MoIr3 (space group P63/mmc), at 600 K by DFT (r2SCAN) -> 100 × F_cubic/F_harmonic at classical thermal displacements 19, four-phonon share of heat-carrying phonon scattering in per cent 19, wave-like tunneling share of κ_L in percent 3
orthorhombic CsIn₇S₉ (space group Pmmn), at 600 K by r2SCAN+rVV10 -> 100 × F_cubic/F_harmonic at classical thermal displacements 28, four-phonon share of heat-carrying phonon scattering in per cent 24, wave-like tunneling share of κ_L in percent 35
hexagonal Rh₂(SeO₃)₃ (space group P6₃/m), at 600 K by DFT (r2SCAN) -> 100 × F_cubic/F_harmonic at classical thermal displacements 22, four-phonon share of heat-carrying phonon scattering in per cent 15, wave-like tunneling share of κ_L in percent 11
monoclinic ordered CuInTe₀.₅S₁.₅ (space group C2), at 300 K by DFT (r2SCAN) -> 100 × F_cubic/F_harmonic at classical thermal displacements 23, four-phonon share of heat-carrying phonon scattering in per cent 17, wave-like tunneling share of κ_L in percent 2
MgTiIrGa (space group F-43m), at 300 K by DFT (r2SCAN) -> 100 × F_cubic/F_harmonic at classical thermal displacements 16, four-phonon share of heat-carrying phonon scattering in per cent 17, wave-like tunneling share of κ_L in percent 7
Rb2CaP2O6 (space group R-3m), at 600 K by DFT (r2SCAN) -> 100 × F_cubic/F_harmonic at classical thermal displacements 21, four-phonon share of heat-carrying phonon scattering in per cent 35, wave-like tunneling share of κ_L in percent 27
orthorhombic SrGa₄S₇ (space group Pmn2₁), at 300 K by DFT (r2SCAN) -> 100 × F_cubic/F_harmonic at classical thermal displacements 18, four-phonon share of heat-carrying phonon scattering in per cent 15, wave-like tunneling share of κ_L in percent 18
C-type Tm₂O₃, at 300 K by DFT (r2SCAN) -> 100 × F_cubic/F_harmonic at classical thermal displacements 14, four-phonon share of heat-carrying phonon scattering in per cent 2, wave-like tunneling share of κ_L in percent 5
MgZnGeO4 (space group P4122), at 600 K by DFT (r2SCAN) -> 100 × F_cubic/F_harmonic at classical thermal displacements 22, four-phonon share of heat-carrying phonon scattering in per cent 8, wave-like tunneling share of κ_L in percent 14
B19 VPt, at 300 K by DFT (r2SCAN) -> 100 × F_cubic/F_harmonic at classical thermal displacements 14, four-phonon share of heat-carrying phonon scattering in per cent 6, wave-like tunneling share of κ_L in percent 0.00
hexagonal MoI₃ (space group P6₃/mcm), at 300 K by r2SCAN+U+rVV10 -> 100 × F_cubic/F_harmonic at classical thermal displacements 20, four-phonon share of heat-carrying phonon scattering in per cent 22, wave-like tunneling share of κ_L in percent 2
monoclinic MnScO₃ (space group P2₁/c), at 300 K by r2SCAN+U -> 100 × F_cubic/F_harmonic at classical thermal displacements 15, four-phonon share of heat-carrying phonon scattering in per cent 18, wave-like tunneling share of κ_L in percent 32
cubic ordered Cd₀.₇₅Zn₀.₂₅S (space group P4̄3m), at 300 K by DFT (r2SCAN) -> 100 × F_cubic/F_harmonic at classical thermal displacements 22, four-phonon share of heat-carrying phonon scattering in per cent 28, wave-like tunneling share of κ_L in percent 1
olivine FePO₄ (space group Pnma), at 300 K by r2SCAN+U -> 100 × F_cubic/F_harmonic at classical thermal displacements 13, four-phonon share of heat-carrying phonon scattering in per cent 5, wave-like tunneling share of κ_L in percent 4
NaSr3SbO6 (space group R-3c), at 300 K by DFT (r2SCAN) -> 100 × F_cubic/F_harmonic at classical thermal displacements 16, four-phonon share of heat-carrying phonon scattering in per cent 6, wave-like tunneling share of κ_L in percent 7
trigonal AlSnSbO₆ (space group P3̄1c), at 300 K by DFT (r2SCAN) -> 100 × F_cubic/F_harmonic at classical thermal displacements 12, four-phonon share of heat-carrying phonon scattering in per cent 2, wave-like tunneling share of κ_L in percent 2
β-W, at 300 K by DFT (r2SCAN) -> 100 × F_cubic/F_harmonic at classical thermal displacements 8, four-phonon share of heat-carrying phonon scattering in per cent 5, wave-like tunneling share of κ_L in percent 1
VPd3 (space group Pm-3m), at 300 K by DFT (r2SCAN) -> 100 × F_cubic/F_harmonic at classical thermal displacements 17, four-phonon share of heat-carrying phonon scattering in per cent 9, wave-like tunneling share of κ_L in percent 4
Ti6O (space group P-31m), at 300 K by DFT (r2SCAN) -> 100 × F_cubic/F_harmonic at classical thermal displacements 15, four-phonon share of heat-carrying phonon scattering in per cent 3, wave-like tunneling share of κ_L in percent 1
titanite-type CaGe₂O₅ (space group C2/c), at 600 K by DFT (r2SCAN) -> 100 × F_cubic/F_harmonic at classical thermal displacements 20, four-phonon share of heat-carrying phonon scattering in per cent 11, wave-like tunneling share of κ_L in percent 21
hexagonal Sm₂OSeF₂ (space group P6₃/m), at 600 K by DFT (r2SCAN) -> 100 × F_cubic/F_harmonic at classical thermal displacements 23, four-phonon share of heat-carrying phonon scattering in per cent 9, wave-like tunneling share of κ_L in percent 21
monoclinic Ba₂YBiO₆ (space group C2/m), at 300 K by DFT (r2SCAN) -> 100 × F_cubic/F_harmonic at classical thermal displacements 15, four-phonon share of heat-carrying phonon scattering in per cent 22, wave-like tunneling share of κ_L in percent 21
rhombohedral KV(SO₄)₂ (space group R3̄), at 600 K by r2SCAN+U -> 100 × F_cubic/F_harmonic at classical thermal displacements 19, four-phonon share of heat-carrying phonon scattering in per cent 29, wave-like tunneling share of κ_L in percent 35
KAuSe2 (space group P4/mbm), at 300 K by r2SCAN+rVV10 -> 100 × F_cubic/F_harmonic at classical thermal displacements 20, four-phonon share of heat-carrying phonon scattering in per cent 13, wave-like tunneling share of κ_L in percent 2